According to PET-MAD-S 1.6 (machine-learned potential), Ta3WMo4N4 (P4mm) (+1.5% biaxial strain in the (001) plane) has a volume per atom of 12.5 Å3/atom.